[r2SCAN+rVV10] Nb6Mn6BeGe5 (niobium manganese beryllium germanide) [P-62m] (remark: the magnetic order is undecided): largest atom-resolved magnetic moment = 3.15 μ_B, saturation magnetic polarisation Js = 0.00 T, Fermi-level spin polarization magnitude = 0.00 %, energy of the lowest non-ferromagnetic order relative to the ferromagnetic state = -2.7 meV per magnetic atom